Calculated properties

Calculations on the MgHg2SSe2 (010) surface in Cmc2_1, #36 (film thickness 7.3 Å) with HSE12s yield an electron affinity of 4.20 eV.
With r2SCAN, we obtain for Ba2Mg4Te5S in C2, #5 a mean atomic volume of 31.6 Å^3/atom.